Task: estimate the r2SCAN+U result for Mg2Co3O8 in P-1.
Answer: shear modulus 67 GPa and Young's modulus 178 GPa

Task: estimate the r²SCAN result for tetragonal MgHgSi$_{2}$P$_{4}$ in I$\bar{4}$.
Answer: shear modulus 41 GPa and Young's modulus 106 GPa

Task: estimate the r²SCAN result for Cu4Zn3Ga2 in P4/mmm.
Answer: shear modulus 41 GPa and Young's modulus 110 GPa

Q: What does r²SCAN give for rhombohedral NbMo$_{6}$ in R$\bar{3}$m?
A: The shear modulus is 116 GPa and the Young's modulus is 303 GPa.